Calculated properties

When WCrB (Pnma) is calculated with GGA-PBEsol, the mean atomic volume is 11 Å3/atom.
When Ta2Nb3Te4 (Cm) is calculated with MACE-MPA-0 (machine-learned potential), the mean atomic volume is 22 Å3/atom.
We ran r²SCAN on Mo2CrRuN4 (P3m1, #156) and found that its mean atomic volume is 9 Å3/atom.
We ran MACE-MPA-0 (machine-learned potential) on Fe2AlCd11 (Cm) and found that its mean atomic volume is 21 Å3/atom.
When Hf4SSe6Te (Cm, #8) is calculated with r²SCAN+D3(BJ), the mean atomic volume is 26 Å3/atom.
We ran LAK on Pb3Zr2SnO9 (Cm, #8) and found that its mean atomic volume is 15 Å3/atom.
We ran rVV10 on WMoVSe6 (Cm, #8) and found that its mean atomic volume is 21 Å3/atom.
We ran PET-OMat-S (machine-learned potential) on Sc3SiSe2 (C2/c, #15) and found that its mean atomic volume is 21 Å3/atom.
We ran GGA-PBEsol on Hf2Rh2In (P4/mbm) and found that its mean atomic volume is 18 Å3/atom.
We ran GGA-PBEsol on TaMo5Pt10 (Immm) and found that its mean atomic volume is 15 Å3/atom.
When TiSnSSe3 (Cm) is calculated with r²SCAN+D3(BJ), the mean atomic volume is 24 Å3/atom.
When CsLi2Sb (Pmmn, #59) is calculated with HSE, the mean atomic volume is 32 Å3/atom.